Relaxed structures from a DFT study of interstitial Pt in GaAl7N8 (Cm)

They can include metastable forms and reference structures, such as a clean host or a free molecule. Learned potentials proposed many of the starting structures, and made any amorphous part.

A periodic cell (Al28Ga4N32Pt, charge +3, net moment 1 μB), relaxed in DD-RSH-CAM:
65
Lattice="-5.0094 -6.2314 -5.3961 5.0094 -6.2314 5.3961 -5.0098 -6.2314 5.3975" pbc="T T T"
Al -4.841 -7.709 -2.554
Al -2.527 -3.147 -1.867
N -4.351 -9.378 -1.794
Al -2.456 -9.379 -1.771
N -4.383 -6.18 -1.754
Al -2.483 -6.207 -1.799
N -6.975 -9.378 -0.024
Ga -5.031 -9.379 0.036
N -1.897 -9.378 0.011
Al -0.002 -9.379 0.014
Ga -0.032 -6.265 -0.026
N -1.968 -6.241 -0.013
N -2.366 -3.146 -0.019
Al -2.712 -4.772 0.833
N -4.401 -10.979 0.889
Al -7.527 -10.923 0.887
Al -2.511 -10.944 0.858
N 0.612 -10.927 0.895
N -4.401 -7.778 0.889
Al -2.511 -7.813 0.858
N 0.612 -7.831 0.895
N 0.626 -4.661 0.934
N 0.627 -1.632 0.933
Pt -0.764 -3.145 1.48
N -1.866 -14.124 2.607
N -1.868 -10.985 2.634
N -1.868 -7.772 2.634
N -1.864 -4.632 2.606
N -6.942 -14.031 2.735
Al -5.049 -14.044 2.737
N -6.896 -10.925 2.671
Al -4.999 -10.942 2.661
Al 0.01 -10.937 2.656
Al -4.999 -7.815 2.661
Al 0.01 -7.82 2.656
Al 0.169 -4.817 2.844
N -4.298 -9.378 3.443
Al -2.377 -9.379 3.38
N -4.379 -12.492 3.546
N 0.551 -9.378 3.512
N -4.378 -6.266 3.545
N -4.45 -15.61 3.596
Al -2.581 -15.61 3.629
Al -2.497 -12.479 3.559
Al -2.496 -6.277 3.559
N 0.627 -6.346 3.643
Al 2.527 -6.318 3.597
Al -4.069 -9.379 5.207
N -2.127 -9.379 5.336
N -1.934 -12.523 5.354
Al -0.044 -12.513 5.4
Ga 0.023 -9.378 5.355
N 3.041 -6.285 5.383
Ga 4.977 -6.26 5.369
N -1.934 -6.234 5.354
Al -0.044 -6.244 5.4
Al 2.297 -7.753 6.229
Al -2.518 -14.065 6.284
Al -2.377 -11.005 6.337
N 0.437 -10.985 6.333
Al -2.375 -7.753 6.338
N 0.437 -7.772 6.333
N -1.887 -14.063 8.068
N -1.931 -10.957 8.13
Al -0.039 -10.944 8.134

A periodic cell (Al28Ga4N32Pt, charge +2), relaxed in DD-RSH-CAM with forces of up to 0.11 eV/Å left:
65
Lattice="-5.0094 -6.2314 -5.3961 5.0094 -6.2314 5.3961 -5.0098 -6.2314 5.3975" pbc="T T T"
Al -5.054 -7.767 -2.73
N -4.444 -9.347 -1.891
Al -2.516 -9.308 -1.86
Al -2.555 -6.228 -1.851
N -4.488 -6.188 -1.845
Al -2.509 -3.153 -1.754
Ga -5.239 -9.51 -0.14
Ga -0.032 -12.452 -0.006
N -6.943 -12.425 0.018
Al -5.041 -12.44 0.023
N -1.972 -12.404 0.021
N -7.15 -9.367 -0.046
N -1.846 -9.245 -0.027
N -1.936 -6.312 -0.004
N -1.927 -3.134 0.026
Al -0.031 -3.081 0
Pt -3.389 -7.81 0.314
Al -7.577 -10.921 0.924
N -4.434 -10.891 0.898
N 0.57 -10.867 0.908
Al -2.534 -10.842 0.901
N -5.181 -7.714 0.921
Al -2.553 -4.69 0.907
N 0.562 -4.605 0.91
N 0.58 -1.566 0.906
N 0.513 -7.795 0.959
Al -1.341 -7.763 1.145
Al -5.056 -14 2.644
N -6.947 -13.992 2.665
N -1.934 -13.999 2.677
N -6.932 -10.898 2.701
Al -5.042 -10.852 2.67
Al -0.045 -10.859 2.667
N -1.939 -10.835 2.674
N -1.939 -4.679 2.681
Al -0.048 -4.672 2.668
Al -5.161 -7.761 2.798
N -1.67 -7.766 2.903
Al 0.265 -7.768 2.94
N -4.443 -15.562 3.506
Al -2.564 -15.563 3.508
N -4.421 -12.436 3.463
Al -2.541 -12.42 3.5
N -4.409 -6.231 3.544
N 0.643 -9.41 3.616
N -4.45 -9.303 3.585
Al -2.521 -9.299 3.604
Al -2.493 -6.224 3.612
Al 2.479 -6.144 3.639
N 0.613 -6.125 3.654
Al -4.824 -15.614 5.302
Ga -4.801 -12.375 5.293
N -2.106 -12.361 5.334
Al -0.228 -12.293 5.275
N -1.993 -9.319 5.405
Ga -0.048 -9.328 5.415
Al -2.331 -13.977 6.309
N 0.561 -10.947 6.284
Al -2.566 -10.831 6.314
Al -2.542 -7.756 6.277
Al 2.482 -7.77 6.278
N 0.592 -7.739 6.285
N -1.919 -10.876 8.088
Al -0.025 -10.916 8.063
N -2.071 -13.993 8.193

A periodic cell (Al28Ga4N32Pt, charge +1, net moment 1 μB), relaxed in DD-RSH-CAM with forces of up to 0.21 eV/Å left:
65
Lattice="-5.0094 -6.2314 -5.3961 5.0094 -6.2314 5.3961 -5.0098 -6.2314 5.3975" pbc="T T T"
Al -5.047 -7.767 -2.719
N -4.451 -9.353 -1.893
Al -2.512 -9.309 -1.831
N -4.487 -6.186 -1.837
Al -2.546 -6.228 -1.814
Al -2.512 -3.149 -1.754
Ga -5.237 -9.491 -0.112
N -7.163 -9.383 -0.055
Ga -0.034 -12.451 -0.003
N -6.943 -12.433 0.015
Al -5.042 -12.444 0.018
N -1.976 -12.411 0.023
N -1.794 -9.307 -0.032
N -1.863 -6.235 -0.013
N -1.925 -3.119 0.027
Al -0.029 -3.077 0.003
Pt -3.431 -7.846 0.294
Al -7.573 -10.926 0.924
N -4.436 -10.906 0.898
N 0.582 -10.878 0.917
Al -2.526 -10.832 0.891
N 0.497 -7.792 0.948
N -5.259 -7.71 0.943
Al -2.535 -4.692 0.896
N 0.578 -4.59 0.914
N 0.584 -1.563 0.911
Al -1.385 -7.752 1.1
N -6.944 -13.992 2.674
Al -5.051 -14 2.652
N -1.931 -13.998 2.68
N -6.932 -10.897 2.701
Al -5.04 -10.855 2.668
Al -0.044 -10.865 2.673
N -1.938 -10.834 2.671
N -1.938 -4.68 2.679
Al -0.046 -4.669 2.667
Al -5.167 -7.761 2.784
N -1.677 -7.763 2.882
Al 0.254 -7.768 2.905
N -4.437 -15.564 3.506
Al -2.562 -15.568 3.509
N -4.41 -12.434 3.461
Al -2.535 -12.414 3.506
N -4.41 -6.231 3.549
N 0.638 -9.405 3.61
N -4.451 -9.302 3.587
Al -2.52 -9.293 3.593
Al -2.493 -6.228 3.604
N 0.606 -6.131 3.647
Al 2.473 -6.146 3.639
Al -4.84 -15.626 5.309
Ga -4.836 -12.353 5.292
N -2.105 -12.347 5.326
Al -0.212 -12.325 5.311
N -1.991 -9.311 5.4
Ga -0.045 -9.331 5.411
Al -2.302 -13.977 6.301
N 0.571 -10.941 6.287
Al -2.561 -10.829 6.309
Al -2.538 -7.756 6.286
Al 2.482 -7.768 6.281
N 0.591 -7.74 6.287
N -1.918 -10.877 8.086
Al -0.023 -10.915 8.063
N -2.088 -13.991 8.204

A periodic cell (Al28Ga4N32Pt), relaxed in DD-RSH-CAM with forces of up to 0.15 eV/Å left:
65
Lattice="-5.0094 -6.2314 -5.3961 5.0094 -6.2314 5.3961 -5.0098 -6.2314 5.3975" pbc="T T T"
Al -5.03 -7.725 -2.772
Al -2.746 -9.374 -2.003
N -4.604 -9.343 -1.955
Al -7.341 -9.323 -1.907
N -4.424 -6.226 -1.8
Al -2.531 -6.246 -1.805
Al -2.495 -3.105 -1.789
Pt -0.874 -9.093 -0.711
N -1.969 -12.409 -0.007
N -7.039 -9.346 0.028
Ga -4.841 -9.327 -0.008
N -2.692 -9.328 0.02
N -1.986 -6.235 0
N -1.916 -3.098 0
Al -2.633 -10.92 0.915
Al -2.65 -7.731 0.925
Al -2.521 -4.655 0.876
N 0.579 -4.657 0.855
N 0.579 -1.568 0.854
Al -7.262 -11.052 0.992
N -4.563 -10.993 0.954
N 0.866 -10.996 1.034
N -4.575 -7.663 0.964
N 0.857 -7.723 1.028
N -6.999 -13.988 2.593
N -1.885 -13.959 2.642
N -1.892 -10.885 2.649
N -1.902 -4.696 2.648
Al -0.04 -4.72 2.618
Al -5.01 -13.998 2.671
Al 0.027 -10.897 2.689
N -1.901 -7.773 2.655
Al 0.023 -7.781 2.683
N -6.864 -10.91 2.795
Al -5.002 -10.902 2.761
Al -5.011 -7.75 2.767
N -4.208 -15.55 3.49
Al -2.498 -9.332 3.544
N 0.618 -9.338 3.549
N -4.374 -12.465 3.551
Al -2.487 -12.442 3.557
N -4.394 -9.327 3.584
N -4.389 -6.177 3.563
Al -2.497 -6.216 3.562
N 0.588 -6.213 3.583
Al 2.482 -6.2 3.587
N -1.88 -12.4 5.328
N -1.971 -9.34 5.344
N -1.871 -6.28 5.325
Ga -5.009 -18.608 5.393
Ga -5.014 -12.553 5.381
Al -0.01 -12.391 5.372
Al -5.025 -9.342 5.375
Ga -0.02 -9.332 5.382
Al -0.002 -6.269 5.358
Al -3.927 -15.616 5.601
Al -2.547 -10.899 6.217
Al -2.548 -7.783 6.213
N 0.601 -10.901 6.308
N 0.614 -7.754 6.291
Al 2.503 -7.765 6.267
Al -2.271 -13.874 6.378
N -1.972 -10.924 7.997
Al -0.015 -10.863 8.094
N -1.862 -13.996 8.186

A periodic cell (Al28Ga4N32Pt, charge -1, net moment 1 μB), relaxed in DD-RSH-CAM with forces of up to 0.24 eV/Å left:
65
Lattice="-5.0094 -6.2314 -5.3961 5.0094 -6.2314 5.3961 -5.0098 -6.2314 5.3975" pbc="T T T"
Al -4.968 -7.773 -2.688
N -4.36 -9.322 -1.852
Al -2.384 -3.128 -1.89
Al -7.507 -9.337 -1.793
Al -2.468 -9.349 -1.812
N -4.408 -6.208 -1.805
Al -2.508 -6.206 -1.809
N -6.902 -12.456 0
Al -5.002 -12.344 0
N -6.955 -9.346 0.002
Ga -5.009 -9.314 -0.027
N -1.874 -9.338 -0.011
Al -5.004 -6.261 -0.007
N -1.967 -6.221 -0.017
N -1.813 -3.132 -0.003
N 0.62 -7.756 0.822
Al -7.51 -10.904 0.903
Al -2.484 -10.897 0.877
N 0.631 -10.91 0.862
N -4.367 -10.841 0.886
N -4.379 -7.769 0.885
Al -2.505 -7.786 0.869
Al -2.489 -4.657 0.895
N 0.549 -4.653 0.918
N 0.616 -1.578 0.93
N -4.203 -13.584 1.148
Al 0.01 -10.922 2.635
Al -0.012 -7.739 2.56
N -6.932 -13.994 2.72
Al -5.01 -14.027 2.721
N -1.834 -14.026 2.739
N -6.836 -10.942 2.668
Al -4.954 -10.918 2.665
N -1.891 -10.911 2.679
Al -4.959 -7.782 2.666
N -1.901 -7.787 2.66
N -1.9 -4.652 2.708
Al -0.017 -4.61 2.678
N 0.788 -9.362 3.056
N 0.617 -6.121 3.512
N -4.379 -15.59 3.641
Al -2.489 -12.467 3.584
N -4.372 -12.442 3.576
Al -2.491 -9.355 3.57
N -4.399 -9.343 3.556
N -4.333 -6.278 3.582
Al -2.454 -6.233 3.587
Al 2.511 -6.241 3.586
Pt 0.748 -8.326 4.762
Ga -5.047 -12.432 5.348
Al -4.976 -15.575 5.413
N -1.904 -12.469 5.392
N -2.185 -9.426 5.417
Al -4.936 -9.345 5.377
Ga -4.976 -6.247 5.376
N 3.123 -6.197 5.364
Ga -0.414 -9.609 6.135
Al -2.503 -14.022 6.292
Al -2.625 -10.999 6.326
Al -2.512 -7.778 6.309
Al 2.62 -7.738 6.33
N 0.661 -11.141 6.436
N -1.828 -13.986 8.056
N -1.886 -10.923 8.092
Al 0.04 -10.957 8.193

A periodic cell (Al28Ga4N32Pt, charge -2), relaxed in DD-RSH-CAM:
65
Lattice="-5.0094 -6.2314 -5.3961 5.0094 -6.2314 5.3961 -5.0098 -6.2314 5.3975" pbc="T T T"
Al -5.031 -7.835 -2.737
N -4.493 -6.252 -1.873
Al -2.647 -6.272 -1.915
Al -2.514 -9.368 -1.802
Al -2.496 -3.137 -1.789
N -4.395 -9.283 -1.717
N -2.244 -6.29 -0.099
N -6.93 -12.484 0.025
N -1.967 -12.461 0.028
N -6.939 -9.383 -0.017
N -1.914 -9.362 0.005
Al -0.014 -9.405 0.006
Al -4.922 -6.246 -0.017
Al -0.037 -3.233 -0.038
N -1.988 -3.067 0.028
Ga -0.024 -0.04 -0.004
Al -5.029 -12.47 0.112
Ga -5.012 -9.326 0.059
Al -7.558 -10.915 0.876
N -4.403 -10.905 0.939
Al -2.518 -10.906 0.916
N 0.582 -10.941 0.894
Al -2.503 -7.814 0.908
Al -2.509 -4.673 0.892
N 0.574 -1.594 0.88
N -4.402 -7.757 0.965
N 0.734 -8.219 1.118
Pt 0.746 -6.222 1.2
N 0.875 -4.18 1.273
N -6.964 -10.92 2.648
N -6.941 -14.054 2.673
Al -5.027 -14.059 2.686
N -1.903 -14.048 2.702
N -1.902 -10.897 2.697
Al -0.017 -10.907 2.671
Al -5.003 -10.841 2.703
Al -4.974 -7.757 2.728
N -1.882 -7.796 2.707
N -1.901 -4.668 2.712
Al 0.001 -7.867 2.801
Al 0.004 -4.608 2.844
N -4.34 -12.51 3.328
N -4.412 -15.587 3.612
Al -2.517 -15.574 3.599
Al -2.485 -12.478 3.604
N 0.627 -9.421 3.622
N -4.347 -9.273 3.555
Al -2.492 -9.346 3.593
N -4.345 -6.225 3.582
Al -2.458 -6.242 3.607
Al 2.493 -6.247 3.624
N 0.598 -6.248 3.776
Ga -5.473 -11.868 4.796
N -1.802 -12.478 5.375
Ga 0.03 -9.369 5.421
N -1.891 -9.343 5.368
Al -2.433 -14.08 6.335
Al -2.555 -7.842 6.275
N 0.589 -7.795 6.335
Al 2.471 -7.776 6.324
Al -2.374 -10.865 6.361
N 0.607 -10.945 6.359
Al 0.044 -10.922 8.138
N -1.849 -14.035 8.153
N -1.816 -10.929 8.183

A periodic cell (Al28Ga4N32Pt, charge -3, net moment 1 μB), relaxed in DD-RSH-CAM with forces of up to 0.37 eV/Å left:
65
Lattice="-5.0094 -6.2314 -5.3961 5.0094 -6.2314 5.3961 -5.0098 -6.2314 5.3975" pbc="T T T"
Al -4.974 -7.816 -2.744
N -4.464 -6.233 -1.932
Al -2.503 -9.334 -1.789
Al -2.552 -6.232 -1.826
Al -2.504 -3.131 -1.79
N -4.379 -9.285 -1.739
N -6.933 -12.465 0.018
N -1.977 -12.465 0.035
N -6.944 -9.361 -0.033
Ga -5.03 -9.345 0.036
N -1.939 -9.344 0.025
Al -0.028 -9.305 -0.004
Al -4.714 -6.233 0.019
N -2.715 -6.234 0.045
Al -0.029 -3.166 -0.006
N -1.94 -3.122 0.025
Al -5.026 -12.465 0.104
Al -7.57 -10.88 0.864
N -4.418 -10.902 0.917
Al -2.531 -10.907 0.935
N 0.575 -10.898 0.854
Al -2.581 -7.808 0.94
Al -2.581 -4.659 0.94
N 0.575 -1.571 0.854
N -4.48 -7.853 1.032
N 0.807 -8.25 1.195
Pt 0.718 -6.235 1.188
N 0.808 -4.218 1.195
N -6.965 -14.059 2.624
N -6.967 -10.869 2.621
N -1.832 -14.083 2.679
Al -5.012 -14.021 2.705
Al -5.012 -10.905 2.703
Al 0.035 -10.882 2.652
N -1.832 -10.847 2.679
N -1.905 -7.805 2.729
N -1.905 -4.662 2.729
Al -0.008 -7.878 2.82
Al -5.004 -7.796 2.773
Al -0.007 -4.589 2.82
N -4.074 -12.464 3.12
N -4.398 -15.575 3.61
Al -2.513 -15.561 3.598
Al -2.315 -12.465 3.573
N -4.397 -9.351 3.609
Al -2.513 -9.368 3.599
N -4.363 -6.233 3.579
Al -2.473 -6.233 3.607
Al 2.473 -6.233 3.63
N 0.631 -9.412 3.658
N 0.578 -6.233 3.752
Ga -5.371 -12.453 4.617
N -1.711 -12.465 5.381
Ga -0.021 -9.352 5.433
N -1.934 -9.337 5.365
Ga 4.975 -6.234 5.392
Al -2.38 -14.043 6.346
Al -2.379 -10.887 6.346
Al -2.56 -7.818 6.261
N 0.591 -7.795 6.314
Al 2.477 -7.791 6.331
N 0.529 -10.845 6.429
N -1.859 -14.017 8.198
N -1.858 -10.912 8.199
Al 0.005 -10.901 8.17

A periodic cell (Al28Ga4N32Pt, charge -4), relaxed in DD-RSH-CAM:
65
Lattice="-5.0094 -6.2314 -5.3961 5.0094 -6.2314 5.3961 -5.0098 -6.2314 5.3975" pbc="T T T"
Al -4.97 -7.83 -2.767
N -4.475 -6.234 -1.955
Al -2.567 -6.236 -1.859
Al -2.514 -9.338 -1.794
Al -2.513 -3.129 -1.793
N -4.387 -9.292 -1.732
N -6.95 -12.465 0.014
N -1.987 -12.464 0.045
N -6.935 -9.362 -0.043
N -1.972 -9.365 0.024
Al -0.053 -9.198 -0.039
Al -4.716 -6.232 0.003
N -2.722 -6.232 0.012
Al -0.055 -3.277 -0.043
N -1.974 -3.1 0.025
Al -5.041 -12.464 0.139
Ga -5.022 -9.353 0.052
Al -7.594 -10.868 0.849
N 0.554 -10.869 0.827
N 0.553 -1.6 0.826
Al -2.565 -7.806 0.911
Al -2.565 -4.659 0.911
N -4.439 -10.903 0.95
Al -2.551 -10.914 0.952
N -4.474 -7.839 1.026
N 0.846 -8.25 1.223
Pt 0.778 -6.234 1.204
N 0.847 -4.218 1.225
N -7.002 -14.065 2.604
N -7 -10.866 2.606
Al 0.04 -10.868 2.63
N -1.822 -14.087 2.68
N -1.821 -10.842 2.679
N -1.892 -7.793 2.711
N -1.893 -4.672 2.711
Al -5.028 -14.006 2.787
Al -5.024 -10.918 2.783
Al 0.003 -7.863 2.826
Al -4.989 -7.794 2.773
Al 0.003 -4.604 2.826
N -4.046 -12.462 3.103
N -4.37 -15.597 3.597
Al -2.501 -15.566 3.586
Al -2.31 -12.464 3.57
Al -2.5 -9.362 3.585
N -4.368 -9.328 3.594
N -4.357 -6.232 3.576
Al -2.471 -6.233 3.601
Al 2.476 -6.233 3.641
N 0.623 -9.406 3.665
N 0.579 -6.233 3.786
Ga -5.402 -12.456 4.671
N -1.702 -12.464 5.38
N -1.925 -9.337 5.352
Ga -0.013 -9.343 5.449
Ga 4.97 -6.235 5.395
Al -2.586 -7.831 6.244
Al -2.354 -14.052 6.349
Al -2.353 -10.878 6.349
N 0.569 -7.793 6.349
Al 2.457 -7.783 6.348
N 0.535 -10.857 6.423
N -1.843 -14.014 8.207
N -1.843 -10.916 8.207
Al 0.02 -10.902 8.17

A periodic cell (Al28Ga4N32Pt, charge +2, net moment 2 μB), relaxed in DD-RSH-CAM with forces of up to 0.13 eV/Å left:
65
Lattice="-5.0094 -6.2314 -5.3961 5.0094 -6.2314 5.3961 -5.0098 -6.2314 5.3975" pbc="T T T"
Al -4.922 -7.725 -2.611
N -4.386 -9.379 -1.845
Al -2.484 -9.378 -1.788
N -4.391 -6.207 -1.771
Al -2.493 -6.219 -1.797
N -6.968 -9.378 -0.022
Ga -5.024 -9.378 0.008
N -1.905 -9.378 0
Al -0.002 -9.379 0.003
Al -5.046 -6.295 -0.008
N -1.967 -6.242 -0.006
N -2.434 -3.147 -0.007
N -4.397 -10.97 0.892
Al -7.524 -10.919 0.886
Al -2.508 -10.94 0.863
N 0.612 -10.913 0.894
N -4.397 -7.786 0.892
Al -2.508 -7.816 0.863
N 0.612 -7.844 0.894
Al -2.716 -4.79 0.875
N 0.72 -4.727 0.93
N 0.72 -1.567 0.93
Pt -0.798 -3.147 1.287
N -1.868 -10.982 2.638
N -1.868 -7.775 2.638
N -1.916 -14.057 2.662
N -6.922 -14.033 2.748
Al -5.04 -14.041 2.749
N -6.903 -10.92 2.68
Al -5 -10.93 2.669
Al 0.009 -10.946 2.657
Al -5 -7.827 2.67
Al 0.01 -7.81 2.656
N -1.916 -4.699 2.662
Al 0.087 -4.801 2.785
Al -2.357 -9.378 3.386
N -4.393 -12.477 3.55
N -4.277 -9.379 3.459
N 0.537 -9.378 3.509
Al 2.461 -9.378 3.542
N -4.393 -6.28 3.55
N -4.434 -15.61 3.593
Al -2.551 -15.61 3.61
Al -2.509 -12.478 3.575
Al -2.509 -6.279 3.575
N 0.618 -6.319 3.625
Al 2.516 -6.306 3.599
Al -4.017 -9.378 5.233
N -2.096 -9.378 5.346
Ga -5.025 -12.492 5.379
N -1.914 -12.536 5.361
Ga 0.045 -9.378 5.367
Ga -5.025 -6.264 5.379
N 3.042 -6.283 5.39
N -1.914 -6.221 5.36
Al -0.037 -6.231 5.389
Al -2.515 -14.069 6.282
Al -2.354 -11.027 6.348
N 0.431 -11 6.339
N 0.431 -7.757 6.339
Al -2.354 -7.73 6.348
Al 2.293 -7.735 6.272
N -1.894 -14.068 8.077
N -1.913 -10.955 8.144
Al -0.031 -10.947 8.145

A periodic cell (Al28Ga4N32Pt, charge -4), relaxed in DD-RSH-CAM with forces of up to 0.35 eV/Å left:
65
Lattice="-5.0094 -6.2314 -5.3961 5.0094 -6.2314 5.3961 -5.0098 -6.2314 5.3975" pbc="T T T"
Al -4.968 -7.829 -2.755
N -4.46 -6.233 -1.968
Al -2.56 -6.229 -1.888
Al -2.508 -9.34 -1.796
Al -2.509 -3.126 -1.797
N -4.385 -9.3 -1.733
N -6.952 -12.465 0.031
Ga -5.029 -9.352 0.049
N -6.938 -9.344 -0.039
N -1.944 -9.342 0.024
Al -0.029 -9.295 0.003
Al -4.702 -6.235 0.003
N -2.739 -6.238 0.012
Al -0.03 -3.184 0.001
N -1.947 -3.122 0.024
Al -5.045 -12.465 0.139
Al -7.586 -10.858 0.847
N 0.56 -10.899 0.836
N 0.562 -1.573 0.837
Al -2.542 -10.916 0.927
Al -2.566 -7.8 0.937
Al -2.562 -4.67 0.934
N -4.429 -10.907 0.951
N -4.463 -7.857 1.038
Pt 0.772 -6.235 1.148
N 0.836 -8.27 1.205
N 0.844 -4.196 1.212
N -6.987 -14.081 2.602
Al 0.041 -10.87 2.64
N -6.997 -10.841 2.592
N -1.822 -14.084 2.661
N -1.823 -10.846 2.662
N -1.905 -7.806 2.731
N -1.905 -4.661 2.731
Al -5.025 -13.983 2.75
Al -5.031 -10.945 2.753
Al -4.984 -7.81 2.782
Al 0.001 -7.844 2.809
Al 0.002 -4.623 2.811
N -4.053 -12.467 3.179
Al 2.432 -6.233 3.543
N -4.391 -15.556 3.623
Al -2.506 -15.546 3.595
Al -2.298 -12.466 3.571
N -4.388 -9.37 3.622
Al -2.505 -9.383 3.597
N -4.35 -6.233 3.577
Al -2.464 -6.234 3.612
N 0.623 -9.397 3.661
N 0.535 -6.233 3.799
Ga -5.536 -12.43 4.698
N -1.644 -12.465 5.349
N -1.926 -9.354 5.36
Ga -0.017 -9.347 5.445
N 3.009 -6.233 5.395
Ga 4.95 -6.237 5.375
Al -2.574 -7.84 6.248
N 0.58 -7.791 6.346
Al 2.467 -7.782 6.322
Al -2.362 -14.008 6.368
Al -2.359 -10.922 6.368
N 0.55 -10.844 6.433
N -1.822 -14.039 8.216
N -1.82 -10.89 8.216
Al 0.027 -10.888 8.177

A periodic cell (Al28Ga4N32Pt, charge +2, net moment 2 μB), relaxed in HSE06 with forces of up to 0.13 eV/Å left:
65
Lattice="-5.0094 -6.2314 -5.3961 5.0094 -6.2314 5.3961 -5.0098 -6.2314 5.3975" pbc="T T T"
Al -4.92 -7.719 -2.608
N -4.385 -9.378 -1.84
Al -2.482 -9.379 -1.786
N -4.389 -6.199 -1.768
Al -2.49 -6.221 -1.799
N -6.967 -9.378 -0.018
Ga -5.029 -9.378 0.007
N -1.905 -9.379 0.001
Al -0.002 -9.378 0.004
Al -5.045 -6.298 -0.007
Ga -0.017 -6.263 -0.019
N -1.964 -6.24 -0.007
N -2.431 -3.147 -0.016
Ga -0.017 -0.031 -0.019
N -4.395 -10.964 0.89
Al -7.522 -10.922 0.886
Al -2.506 -10.942 0.863
N 0.613 -10.915 0.891
N -4.395 -7.793 0.89
Al -2.506 -7.815 0.863
N 0.613 -7.842 0.892
Al -2.713 -4.787 0.877
N 0.721 -4.737 0.93
N 0.721 -1.557 0.93
Pt -0.805 -3.147 1.277
N -1.869 -10.98 2.64
N -1.869 -7.776 2.64
N -1.917 -14.054 2.668
N -6.919 -14.036 2.748
Al -5.036 -14.043 2.749
N -6.903 -10.923 2.679
Al -5.001 -10.933 2.669
Al 0.009 -10.944 2.654
Al -5.002 -7.823 2.668
Al 0.009 -7.813 2.655
N -1.917 -4.703 2.668
Al 0.089 -4.806 2.788
Al -2.364 -9.379 3.394
N -4.286 -9.378 3.451
N 0.537 -9.379 3.514
Al 2.463 -9.378 3.535
N -4.433 -15.61 3.597
Al -2.549 -15.61 3.613
N -4.396 -12.478 3.553
Al -2.512 -12.475 3.575
N -4.396 -6.278 3.554
Al -2.512 -6.281 3.575
N 0.62 -6.326 3.627
Al 2.519 -6.304 3.598
Al -4.026 -9.378 5.231
N -2.093 -9.378 5.348
N -1.915 -12.533 5.359
Ga 0.037 -9.378 5.367
N 3.046 -6.285 5.389
N -1.915 -6.224 5.359
Al -0.036 -6.227 5.389
Al -2.513 -14.066 6.283
Al -2.354 -11.024 6.347
N 0.429 -10.998 6.335
N 0.429 -7.759 6.335
Al -2.354 -7.733 6.347
Al 2.296 -7.738 6.273
N -1.894 -14.065 8.076
N -1.91 -10.952 8.144
Al -0.027 -10.946 8.144

A periodic cell (Al28Ga4N32Pt, charge +3, atomic moments summing to 0.8 μB), relaxed in r2SCAN:
65
Lattice="-5.0094 -6.2314 -5.3961 5.0094 -6.2314 5.3961 -5.0098 -6.2314 5.3975" pbc="T T T"
Al -5.003 -7.763 -2.735
N -4.301 -6.2 -1.956
Al -2.377 -6.2 -2.013
N -4.378 -9.313 -1.853
Al -2.497 -9.302 -1.838
Al -4.073 -6.2 -0.189
N -2.123 -6.2 -0.06
N -6.905 -12.431 0.011
Al -5.012 -12.431 0.014
N -1.965 -12.432 -0.02
Ga -0.024 -12.431 0.039
N -6.978 -9.295 -0.013
Ga -5.044 -9.325 -0.029
N -1.931 -9.347 -0.046
Al -0.043 -9.338 0.001
N -1.931 -3.054 -0.046
Al -0.043 -3.062 0
Al -7.519 -10.868 0.861
N -4.395 -10.885 0.896
Al -2.516 -10.883 0.886
N 0.612 -10.832 0.891
Al -2.364 -7.829 0.939
N 0.433 -7.807 0.935
N -4.361 -7.737 0.934
Al -2.366 -4.572 0.939
N 0.433 -4.593 0.935
N 0.612 -1.568 0.89
N -6.879 -14.038 2.637
N -6.879 -10.826 2.636
Al -5.001 -13.993 2.657
N -1.888 -13.98 2.67
Al -5.002 -10.87 2.657
N -1.888 -10.884 2.67
Al 0.007 -10.868 2.663
N -1.929 -7.777 2.735
Al -0.038 -7.763 2.738
N -1.928 -4.625 2.735
Al -0.037 -4.637 2.738
Al -4.85 -7.866 2.843
N -4.459 -12.431 3.511
Al -2.529 -12.432 3.526
N 0.629 -9.317 3.545
N -4.381 -15.463 3.644
Al -2.484 -15.496 3.594
N -4.382 -9.399 3.643
Al -2.485 -9.368 3.596
Al 2.511 -9.332 3.559
N -4.347 -6.201 3.612
Al -2.454 -6.2 3.627
N 0.563 -6.2 3.597
Al 2.432 -6.2 3.632
Ga -4.996 -12.432 5.352
N -2.38 -12.432 5.37
N -1.968 -9.336 5.385
Ga -0.034 -9.305 5.369
Al -2.715 -14.058 6.231
Al -2.715 -10.806 6.231
N 0.646 -10.895 6.331
Al -2.51 -7.762 6.257
N 0.614 -7.745 6.292
Al 2.494 -7.748 6.283
Pt -0.769 -12.433 6.847
N -1.876 -13.931 8.013
N -1.875 -10.934 8.013
Al 0.16 -10.766 8.242
